Simulation summary

## RbSbF3Br in P-1, triclinic, (010) facet, 6.8 Å thin film
SevenNet-l3i5 (machine-learned potential) results
E_surf: 0.11 J m⁻²

## Al2Ni6Y3 in Im-3m, cubic, zinc substitutional on aluminum, site fraction 1/8
HSE06 results
substitutional energy: 0.66 eV

## SnPd7Sb2 in I4/mmm, tetragonal, neutral palladium-site vacancy (8-fold site), 30-atom cell, μi = μi(pure element)
r2SCAN results
E_f: 0.94 eV

## Pt4GaSi in P4/mmm, Ge substituting for Ga, 1 in 4
r2SCAN+SOC results
substitutional energy: 0.61 eV